Mg$_6$Cu$_2$Al (space group Immm, No. 71) | r2SCAN | N(E$_F$): 0.31 per eV per atom